Computed values

formula, symmetry, case, functional, work function [eV]
Ta3SeS8, P21/m, (203) surface, r²SCAN+D3, 5.55
Mn2NiBe, P4/nmm, (100) surface, DFT-r2SCAN, 4.38
Sn4S5, I4/m, (110) surface, DFT-r2SCAN, 4.88
LaMnB4, Cmmm, (111) surface, DFT-r2SCAN, 3.29